At the HSE06 level, CaGeO$_{3}$ [#15] shows a calculated E$_{g}$ (direct) of 5.18 eV.

According to HSE06, SnCs$_{2}$S$_{3}$ [#12] has a calculated E$_{g}$ (direct) of 3.51 eV and a calculated band gap with SOC of 3.51 eV.

At the HSE06 level, BiCaO$_{3}$ [#14] shows a calculated E$_{g}$ (direct) of 2.25 eV.

According to r2SCAN, MnMoN2 [Pbcm] has a calculated E$_{g}$ (direct) of 0.66 eV and a calculated band gap with SOC of 0.61 eV.